First-principles data

Formula; Space group; Theory; Remark; Result
RbLiZnS2; I-4m2; r²SCAN; -; VB1–VB2 splitting 0.00 eV
Tl4Nd3BiS8; No. 166; r2SCAN+rVV10 shifted to the HSE06 gap; 4f levels left out; "computed absorption threshold measured from the band-gap energy 0.88 eV; direct optical absorption onset E_onset at 10 μm⁻¹ 2.99 eV; direct contribution to the absorption coefficient at 589 nm 0.00 per μm; photovoltaic efficiency limit of a 0.5 μm film from direct optical transitions 7.0 %"
ZrTi2InC; P4/mmm; r²SCAN; -; "(ρλ)_max (worst transport axis) 22.3 ×10⁻¹⁶ Ω m²; transport spin polarisation -47 %"
Na2SrVO(PO4)2; No. 62; r2SCAN+U; -; average electron effective mass 20.00 m_0
LiCdScF6; No. 163; r²SCAN; -; "mean net atomic charge of Li from Bader analysis 0.92 e; mean net atomic charge of Cd from Bader analysis 1.55 e; mean net atomic charge of Sc from Bader analysis 2.24 e; mean net atomic charge of F from Bader analysis -0.79 e"
Sc3Zn3Ga; No. 44; r²SCAN; -; electronic density of states at the Fermi level N(EF) 0.59 per eV per atom
Ca2MnCrO6; P-1; r2SCAN+U; -; "shortest Cr–O bond length 1.88 angstrom; shortest Mn–O bond length 1.88 angstrom; shortest Ca–O bond length 2.32 angstrom"
RbMgSn; No. 12; HSE06; -; "computed Eg^dir 0.55 eV; computed band gap with SOC 0.38 eV; computed Eg^dir (with SOC) 0.47 eV"